{"compound": "Ba3ZrTi2O9", "space_group": "P4mm", "method": "PET-OMAD-S (machine-learned potential)", "mean atomic volume [A^3/atom]": 13}
{"compound": "NbMoSe₃Te", "space_group": "P3m1, No. 156", "method": "r2SCAN+D3(BJ)", "mean atomic volume [A^3/atom]": 22}
{"compound": "Mg2GeSiO6", "space_group": "R3", "method": "LDA", "mean atomic volume [A^3/atom]": 9}
{"compound": "TaWNi6", "space_group": "P-6m2", "system": "-0.8% biaxial strain in the (0001) plane", "method": "r2SCAN", "mean atomic volume [A^3/atom]": 12}